DFT results

| Crystal | Space group | Case | lab value | Functional | Remark | Result |
|---|---|---|---|---|---|---|
| Ti2Mo2CN | I-4m2 | - | - | DFT-PBE | - | a 4.237 Å; unit cell dimension c 8.527 Å; crystal density 6.804 g/cm³; average nearest-neighbor distance ⟨dNN⟩ 2.029 Å; minimum interatomic distance 2.005 Å |
| Cs2SnBr5Cl | I4mm | - | - | DFT-PBEsol | doubtful | directionally averaged hole effective mass (harmonic mean) 1.079 m0 |
| ST12 Ge | - | (001) surface, 3.6 Å film with H-terminated surfaces | - | DFT-PBEsol | doubtful: it includes the strain energy of another functional's geometry | E_surf with the bulk solid and H2 molecules as reference states 0.382 J m⁻² |
| MoGeSi | I4mm | - | - | PET-OMAD-S (machine-learned potential) | - | Voigt–Reuss–Hill shear modulus 141.8 GPa; VRH Young's modulus 339.2 GPa; C11 338.9 GPa; C12 109.5 GPa; C13 91.73 GPa; C33 412.1 GPa |
| K2BaSnO4 | P-1 | - | - | DFT-PBEsol | - | computed band gap 1.63 eV |
| BiRuO3 | R3c | V(Ru)^{×} center, supercell of 30 atoms | - | DFT-PBE | doubtful | D(E) averaged from about 0.4 eV below to about 0.4 eV above EF 0.643 states/eV per atom |
| anti-bixbyite Be3P2 | - | - | - | r2SCAN+D3(BJ)-ATM | - | E_form -0.30 eV per atom |
| HfS3 | - | sheet | - | DFT-HSE06 | - | ionisation energy 6.59 eV |
| LaBiO2I2 | P4mm | sheet, 3 layers thick | - | r2SCAN+rVV10 | doubtful | ionisation energy 6.76 eV |
| TaNb2C3 | Immm | (010) surface, d_slab = 8.9 Å | - | WC | - | work function Φ 3.52 eV |
| SnAs | I4/mmm | - | - | DFT (LDA) | - | D(E) averaged from about 0.4 eV below to about 0.4 eV above EF 0.400 states/eV per atom |
| LaY3O6 | P3m1 | (11-20) surface, 3.7 Å film | - | DFT-PBEsol | - | surface energy σ 1.13 J m⁻² |
| LiAgTa2O6 | R3 | V(Ta)^{×} center (site 2 of 2), pure-element reservoirs, 40-atom supercell | - | DFT-PBEsol | - | defect formation enthalpy ΔHf 13.20 eV |
| Mg3CdZn2O6 | Pm | - | - | DFT-PBE | - | a 5.765 Å; lattice constant b 3.317 Å; unit cell dimension c 8.146 Å |
| ZnF2 | - | (001) film, about 8 Å thick, with Cd for the outermost Zn | - | HSE06@PBE | - | computed smallest direct gap 5.415 eV |
| AlSb | F-43m | (110) surface, d_slab = 4.4 Å | ionisation energy 5.15 eV (single crystal, (110) face, photoelectric threshold) | optB86b-vdW | - | ionisation energy 5.25 eV |